Computed values

- monoclinic hafnium dioxide (space group P2₁/c, monoclinic), pair made of scandium incorporated on the hafnium sublattice and fluorine incorporated on the oxygen sublattice, charge +1, spin 1/2, on the O site with 3 Hf at a mean 2.08 Å, about C1 symmetry, nucleus: F with 2 Hf at 2.15 to 2.27 Å and 1 Sc at 2.19 Å, part of the defect, 2.78 Å from the atom with the most spin: PBEsol on HSE06 geometries (remark: in a test radical the isotropic part was over 25% off the all-electron value) isotropic ¹⁹F hyperfine coupling constant 2.16 MHz, anisotropic ¹⁹F hyperfine constant b (A∥ = a + 2b) 12.4 MHz